* Zr2TiZn5 (I4/mmm): DFT-r2SCAN volume 16.3 Å³/atom
* NaPb2ScCl8 (P2/m): r2SCAN+rVV10 volume 28.0 Å³/atom
* HfCu4Zn8 (I4/mmm): DFT-r2SCAN volume 13.6 Å³/atom
* Na3La2UTe6 (C2/m): r2SCAN+rVV10 volume 33.8 Å³/atom